Simulation summary

formula; space group; system; method; dNN(Gd–P) at q = 0 [Å]; distance of the Gd atom from the lattice site, charge 0 [Å]
InAlP2; P-4m2, No. 115; Gd(Al) center; HSE06; 2.70; 0.02